1. otherwise clean Si0.5Ge0.5(001)-2×1, strained to the lattice of Si (−2.0%), reaction PHC(CH3)3* → PC(CH3)3* + H* (decomposition of an adsorbed fragment; the group's H moves to a surface Ge atom that is three or more bonds from its site, and its P atom bonds to a surface Si atom that is two bonds from its site) at the two atoms of one dimer (Si-PHC(CH3)3 and Si-H), 2.36 nm² cell: RPBE//r2SCAN+rVV10 (remark: r2SCAN+rVV10 missed its lab check on barriers; may be too high, as neighbouring dimers tilt alike at a saddle; one random arrangement of the alloy) energy barrier 0.73 eV, E_a,rev 0.85 eV
2. amorphous SiO2 with a surface F coverage of 4.1 nm⁻², etch step (*O)3SiF + CH3F(g) → (*O)2SiF2 + *OCH3 (CH3F breaking the Si-O back bond), at the Si that starts bonded to F at 1.56, O at 1.61, O at 1.62 and O at 1.64 Å, whose 1.61 Å bond breaks, 1.45 nm² cell: HSE06-D3(BJ)//r2SCAN+rVV10 (remark: r2SCAN+rVV10 missed its lab check on barriers; one patch of a glass that a learned potential made; one site of one small amorphous model; other bonds change too; the surface is metastable, as it has a lower form) ΔE‡ relative to the adsorbed reactants 2.91 eV, ΔE_TS vs. isolated reactants 2.60 eV, activation energy E_a of the reverse reaction from an intermediate 1.89 eV, E_a,overall (largest value of later-state energy minus earlier-state energy) 2.91 eV
3. bare rutile SnO2(110), ordered monolayer of the sulfonic acid C4H10O3S (R-SO3H → RSO3* + H*, R = butyl, H* on a surface anion): rev-vdW-DF2 (remark: not checked against measurements; sensitive to the slab's thickness; a small difference, which magnifies errors) reaction energy ΔE_r per molecule inserted into the monolayer (from 2.33 to 3.11 molecules/nm², negative if downhill) -1.8 eV
4. O on C's site with added H near the interface of nitrided SiO2 on the polar faces of 4H-SiC, 6.8 Å into the 4H-SiC from interface 1, the Si face, (0001), of 4H-SiC against nitrided SiO2: r2SCAN meta-GGA (remark: one site in one model; a metastable level in HSE06; the passivant doesn't stay bonded at the defect; the same calculation in HSE06 missed its lab check) E_t − E_v (+3/+2), 4H-SiC 1.11 eV
5. Ruddlesden-Popper Sr3Hf2O7, (001) film at 0% biaxial strain, space group Cmc21, the ideal Ruddlesden-Popper cell's axes a ≤ b: DFT-LDA (remark: the same calculation in r2SCAN+rVV10 missed its lab check; r2SCAN+rVV10 missed a lab check of how strain shifts anatase's soft mode) soft-mode frequency ω_s in the a direction 90 cm^-1, ω_soft (E ∥ b) 90 cm^-1, soft-mode dielectric strength normalised to the sum over all polar phonons (E ∥ a) 0.11, soft-mode share of the b-axis lattice permittivity 0.11
6. a-GaZnO (Ga:Zn = 2:1), Ga atom (neighbours O at 1.83, 1.83 and 1.86 Å; H at 1.63 Å; nearest metal Zn at 3.07 Å; 1.63 Å from the defect) at interstitial H (charge -1; as H on metal; nearest metals Ga at 1.6 Å, Zn at 1.8 Å, Ga at 3.0 Å, Ga at 3.1 Å and Ga at 3.2 Å): r2SCAN meta-GGA (remark: such values missed their lab check; a learned potential made the glass; usually not the lowest form at this charge; includes a lasting rearrangement of the glass) C_Q (e²qQ/h) of ⁷¹Ga 10.8 MHz, asymmetry parameter η of the electric field gradient tensor 0.79
7. Al_Mo at the (112)[1-10] STGB in C11b MoSi2, 1.22 solute atoms per nm²: r2SCAN meta-GGA (remark: not checked against measurements) ΔE_seg, most stable site, referenced to the like site in bulk MoSi2 (negative for binding) -1.16 eV
8. amorphous In-Zn oxide (In:Zn = 5:1), In atom (bonded to 5 O; 3.00 Å from the defect) at an O vacancy with one H 2.3 Å away (charge -1; as H on metal; the missing O was bonded to 1 In and 2 Zn; the metals nearest to the vacant site are Zn at 1.5 Å, Zn at 1.6 Å, In at 1.8 Å, In at 3.0 Å and In at 3.7 Å): r2SCAN meta-GGA (remark: not checked against measurements; a learned potential made the glass; it may ionize in a larger cell; metals trap two of the electrons, and in HSE06 such forms are almost never as stable as charge +1; without the cell's charged background, about 0.2 eV higher per unit of positive charge; with the core hole its sign may differ) initial-state In 1s core-level binding energy shift relative to the In average in the defect-free film 0.36 eV, change in the atom's initial-state In 1s binding energy on introducing the defect 0.02 eV
9. hydroxylated α-Al2O3(0001), with 5.1 terminal OH and 5.1 bridging OH per nm², surface O atom (bonded to 3 Al; accepting an H bond from O; 2.4 Å below the adsorbate-free surface's top heavy atom) beside intact adsorbed MeOH, coverage 0.73 per nm²: HSE06 ΔSCF on r2SCAN+rVV10 geometries (remark: a bond of the surface opens) O 1s BE (vs. E_vac of the adsorbate-free surface, one-point calibration to experiment) 536.38 eV, O 1s binding energy shift relative to the substrate peak -0.11 eV
10. otherwise H-terminated Ge(001)-(2×1), reaction GeH3SiH3(g) → GeH2SiH3* + H* (dissociative adsorption) at the two atoms of one dimer (bare Ge and bare Ge), 2.56 nm² cell: HSE06-D3(BJ)//r2SCAN+rVV10 with a ωB97M-V cluster correction (remark: not checked against measurements) binding energy before reaction (negative if bound) -0.66 eV, E_rxn (product vs. separated reactants) -2.16 eV
11. a-InGaO (In:Ga = 1:5), Ga atom (bonded to 5 O at 1.90 to 2.03 Å) (the higher in coupling of 2 such), defect-free, quenched sample 3: LAK on r2SCAN geometries (remark: such values missed their lab check; a learned potential made the glass) C_Q (e²qQ/h) of ⁷¹Ga -14.8 MHz
12. one Ag adatom on Si(111):F (one F on each surface Si): transition-state theory on r2SCAN+rVV10 (remark: this method missed its lab check on barriers; may depend on the cell and k-mesh; an idealized termination) single-path hopping rate in the most favourable direction at 25 °C 3.1e+09 s⁻¹, single-path hopping rate in the most favourable direction at 100 °C 1.1e+10 s⁻¹, single-path hopping rate in the most favourable direction at 250 °C 4.4e+10 s⁻¹